## MnTe4V (P2/m, No. 10)
r²SCAN+rVV10 results
per-atom electron population of the occupied Mn(3d) states: 5.5
centre of gravity of the occupied Mn 3d states with respect to the Fermi energy: -3.24 eV
per-atom electron population of the occupied V(3d) states: 3.8
centre of gravity of the occupied V 3d states with respect to the Fermi energy: -1.56 eV
per-atom electron population of the occupied Te(5s) states: 1.9
centre of gravity of the occupied Te 5s states with respect to the Fermi energy: -11.11 eV

## AgBaMnSe3 (P2_1/m, No. 11)
HSE06 results
calculated energy gap: 0.00 eV